## MgGd (space group Pm-3m, cubic), on the lattice of MgSc
PBEsol results
mean nearest-neighbour distance: 3.086 Å
Gd-site bond length averaged over the 8 nearest neighbours: 3.086 Å

## SnBi (space group I-4m2, tetragonal), +1.2% biaxial strain in the (100) plane
PBEsol results
remark: without LO-TO splitting
highest-frequency Γ mode without LO–TO splitting: 94 cm-1

## CoAgAl (space group P3m1, trigonal), +2.4% biaxial strain in the (0001) plane
r²SCAN results
density of states N(E) averaged over approximately E<sub>F</sub> ± 0.2 eV: 0.421 states/eV per atom
mean magnitude of the group velocity on the Fermi surface: 4.844 10⁵ m/s
DOS spin polarization near E<sub>F</sub>: -12.91 %
largest atomic spin magnetic moment: 1.684 μB
E(ε) − E(0): 12.88 meV atom⁻¹
direction-averaged in-plane stress σ<sub>ip</sub> (positive for tension): 5.522 GPa

## antimony telluride (space group R-3m, rhombohedral), +1.5% uniaxial strain along [11-20], other dimensions held
LDA results
lowest optical-branch frequency at the BZ center (negative for an imaginary mode): 50.43 cm-1

## Hf<sub>3</sub>ZrS<sub>5</sub>Se<sub>3</sub> (space group Pm, monoclinic), +3% uniaxial strain along [100]
PET-OMAD-S+D3(BJ) (machine-learned potential) results
volume: 21.5 Å³/atom

## GaB<sub>3</sub>P<sub>4</sub> (space group P-43m, cubic)
PET-MAD-S 1.6 (machine-learned potential) results
E<sub>form</sub>: -0.30 eV per atom

## Sb4GaVO10 (space group Cm), -1.6% biaxial strain in the (001) plane
PBE results
remark: doubtful
directionally averaged hole effective mass (harmonic mean): 2.873 m0

## GeScSb3S7 (space group P3m1), -2% uniaxial strain along [0001]
LDA results
volume: 21.3 Å³/atom

## InGaPSb (space group P3m1, trigonal), at 1.5 GPa
PBEsol results
lattice constant a: 4.186 Å
lattice parameter c: 6.900 Å
theoretical density: 5.348 g/cm³
mean nearest-neighbour distance: 2.462 Å
shortest In nearest-neighbour distance: 2.551 Å
longest In bond length in the first coordination shell: 2.792 Å

## Sc<sub>2</sub>InN<sub>3</sub> (space group I4/mmm, tetragonal)
PET-MAD-S 1.6 (machine-learned potential) results
bulk elastic modulus: 189 GPa

## HfRuN<sub>2</sub> (space group P4/mmm, tetragonal)
PBEsol results
density of states N(E) averaged over approximately E<sub>F</sub> ± 0.2 eV: 0.718 states/eV per atom
mean magnitude of the group velocity on the Fermi surface: 3.208 10⁵ m/s
DOS spin polarization near E<sub>F</sub>: -23.35 %
largest atomic spin magnetic moment: 0.355 μB

## HfVO<sub>4</sub> (space group P2<sub>1</sub>, monoclinic), spins alternating (010) planes
PBEsol results
theoretical density: 8.041 g/cm³
mean nearest-neighbour distance: 1.969 Å

## lanthanum rhodate (space group R-3c, rhombohedral), on the lattice of LaCoO3
HSEsol results
calculated band gap: 2.18 eV
lab value: unstrained LaRhO3 (perovskite, Pnma): band gap = 1.6 eV (approximate value)

## CoFeNi (space group P3m1, trigonal)
PBEsol results
density of states N(E) averaged over approximately E<sub>F</sub> ± 0.2 eV: 1.247 states/eV per atom
mean magnitude of the group velocity on the Fermi surface: 2.427 10⁵ m/s
DOS spin polarization near E<sub>F</sub>: -63.83 %
largest atomic spin magnetic moment: 2.388 μB

## Pb<sub>2</sub>SeTe (space group R-3m, rhombohedral), -1% biaxial strain in the (0001) plane
PET-MAD-S 1.6 (machine-learned potential) results
lowest optical-branch frequency at the BZ center (negative for an imaginary mode): 31.29 cm-1

## InScSi<sub>2</sub>O<sub>7</sub> (space group C2, monoclinic)
SevenNet-0 (machine-learned potential) results
Voigt–Reuss–Hill shear modulus: 60.95 GPa
Young's modulus (Voigt–Reuss–Hill average): 161.1 GPa